S substituting for Ni at the metastable form of the coincidence interface of Si-terminated NiSi2(111) with O-terminated α-quartz SiO2(0001) (one solute per 0.88 nm² of interface, lattice-matched at 7:4 surface cells with a 19.1° twist, mismatch strain of 2.4% and 2.4% taken up by SiO2) was studied in DFT-r2SCAN (remark: not checked against measurements; an idealized interface, with no sites tried inside the SiO2; the partner has distorted; the clean interface may be only metastable; the fracture surfaces are metastable; the conductor would break within itself first; the bare oxygen-rich face may have a lower form), where its surface segregation energy of a substitutional solute from bulk NiSi2 onto the NiSi2 fracture surface (< 0 when bound) equals -5.78 eV.